DFT results

| formula | space group | system | method | remark | result |
|---|---|---|---|---|---|
| MoP | P-6m2 | freestanding 1.13-nm-thick (11-20)-oriented thin film, slab of 7 atomic layers, ordered O adlayer (5.6 atoms/nm²) on the top surface, 300 K, transport along [1-100] | PBEsol + non-self-consistent spin-orbit coupling on rescaled r²SCAN geometries | not checked against measurements; functionals differ widely on its moments; run without spin, though it may be magnetic | ballistic conductance per unit width G/W 3.61 G₀/nm; ballistic Landauer conductance per cross-sectional area G/A 0.249 ×10¹⁵ S/m²; ballistic conductance per unit area relative to bulk 0.402; conductivity ratio σ/σ_bulk assuming equal, constant relaxation times 0.152; ballistic conductance relative to the clean film along the same crystal direction 1.06 |
| Cu2Al3 | P-3m1 | freestanding 0.78-nm-thick (10-10)-oriented thin film, 7 atomic planes, both outermost planes Al, [1-210] transport at 300 K | RPBE on rescaled r²SCAN geometries | not checked against measurements | width-normalised ballistic conductance for a chemical potential shift of -0.2 eV 7.82 G₀/nm; width-normalised ballistic conductance for a chemical potential shift of -0.1 eV 8.51 G₀/nm; width-normalised ballistic conductance for a chemical potential shift of +0.1 eV 8.98 G₀/nm; width-normalised ballistic conductance for a chemical potential shift of +0.2 eV 7.93 G₀/nm |
| Pt2Si | I4/mmm | freestanding 1.43-nm-thick (112)-oriented thin film, 7 atomic layers thick, [1-10] transport direction, T = 300 K | r²SCAN | not checked against measurements | ballistic conductance per unit width G/W 7.36 G₀/nm; ballistic Landauer conductance per cross-sectional area G/A 0.400 ×10¹⁵ S/m²; ballistic conductance per unit area relative to bulk 0.742; conductivity ratio σ/σ_bulk assuming equal, constant relaxation times 0.451 |
| RuSi | Pm-3m | freestanding 1.44-nm-thick (110)-oriented thin film, 7 atomic layers thick, [1-10] transport direction, T = 300 K | RPBE on rescaled r²SCAN geometries | not checked against measurements | ballistic conductance per unit width G/W 8.83 G₀/nm; ballistic Landauer conductance per cross-sectional area G/A 0.469 ×10¹⁵ S/m²; ballistic conductance per unit area relative to bulk 1.06; conductivity ratio σ/σ_bulk assuming equal, constant relaxation times 0.765 |
| Al3Zr | I4/mmm | freestanding 1.27-nm-thick (110)-oriented thin film, 9-atomic-layer D023 slab, both terminations Al, 300 K, in-plane current along [1-1-1] | PBEsol on rescaled r²SCAN geometries | not checked against measurements | ballistic conductance per unit width G/W 4.91 G₀/nm; ballistic Landauer conductance per cross-sectional area G/A 0.300 ×10¹⁵ S/m²; ballistic conductance per unit area relative to bulk 0.951; conductivity ratio σ/σ_bulk assuming equal, constant relaxation times 0.838 |
| CoSi | P2_13 | freestanding 0.62-nm-thick (110)-oriented thin film, 12 layers, Si on both surfaces, cut plane 0.58 Å above the next Co/Si layer, 3.7 N per nm² as an ordered adlayer on the top surface, 300 K, current in the [1-10] direction | RPBE on rescaled r²SCAN geometries | not checked against measurements; functionals differ widely on its moments | ballistic conductance per unit width G/W 2.32 G₀/nm; ballistic Landauer conductance per cross-sectional area G/A 0.286 ×10¹⁵ S/m²; ballistic conductance per unit area relative to bulk 3.78; conductivity ratio σ/σ_bulk assuming equal, constant relaxation times 3.95; ratio of majority-spin to total ballistic conductance 55 %; ballistic conductance relative to the clean film along the same crystal direction 0.837 |
| PtAl2 | Fm-3m | freestanding 1.08-nm-thick (100)-oriented thin film, 7 atomic planes, both outermost planes Al, [001] transport at 300 K | PBEsol + non-self-consistent spin-orbit coupling on rescaled r²SCAN geometries | not checked against measurements | ballistic conductance per unit width G/W 7.36 G₀/nm; ballistic Landauer conductance per cross-sectional area G/A 0.528 ×10¹⁵ S/m²; ballistic conductance per unit area relative to bulk 0.607; conductivity ratio σ/σ_bulk assuming equal, constant relaxation times 0.433 |
| Ta2Si | I4/mcm | free-standing 1.76 nm thick (101) film, 27 atomic layers, both faces Ta-terminated and cut 0.34 Å above the next Si layer, 300 K, current along [1-1-1] | r²SCAN | not checked against measurements | ballistic conductance per unit width G/W 5.93 G₀/nm; ballistic Landauer conductance per cross-sectional area G/A 0.261 ×10¹⁵ S/m²; ballistic conductance per unit area relative to bulk 0.571; conductivity ratio σ/σ_bulk assuming equal, constant relaxation times 0.253 |